DFT results

r²SCAN+rVV10 run on BaLa₃SnSe₃ (space group Pm3̄m, no. 221) finished: density = 5.94 g/cm³, energy above competing phases = 8 meV/atom, cohesive energy = 5.28 eV/atom, states at Fermi level = 0.33 per eV per atom
HSE06 hybrid DFT run on SnS2 (space group R-3m) finished: theoretical band gap = 2.0 eV; vs experimental value: SnS2 (hexagonal, P-3m1): band gap 2.3 eV